DFT results

r2SCAN run on Hf2ZnN (Cmcm, #63) finished: a* minus b* in the CIE L*a*b* colour space = -3.4
r2SCAN run on Sc2ZnN (P6_3/mmc, #194) finished: a* minus b* in the CIE L*a*b* colour space = 10.2
r2SCAN run on ordered Cu3Sn0.5Ge0.5 (Pmm2, #25) finished: a* minus b* in the CIE L*a*b* colour space = 1.5
r2SCAN run on RhCuGa2 (Fm-3m) finished: a* minus b* in the CIE L*a*b* colour space = 2.4
r2SCAN run on Sc2Ga2S (R-3m) finished: a* minus b* in the CIE L*a*b* colour space = -11.3
r2SCAN run on CrGa2 (P4/mmm, #123) finished: a* minus b* in the CIE L*a*b* colour space = 6.5
r2SCAN run on Mg2Rh4GaGe (P4/mmm) finished: a* minus b* in the CIE L*a*b* colour space = -3.6
r2SCAN run on Hf4TiN4 (I4/m, #87) finished: a* minus b* in the CIE L*a*b* colour space = -7.3
r2SCAN run on MgNbFe4 (F-43m) finished: a* minus b* in the CIE L*a*b* colour space = -3.5
r²SCAN+rVV10 run on Ni3GeS (Pmc2_1, #26) finished: a* minus b* in the CIE L*a*b* colour space = -3.4
r2SCAN run on SrLaCuSi3 (Cmmm, #65) finished: a* minus b* in the CIE L*a*b* colour space = -1.2
r²SCAN+rVV10 run on Bi4Sb3Te (P-3m1), wavelength: 633, thickness: 10 finished: a* minus b* in the CIE L*a*b* colour space = 0.7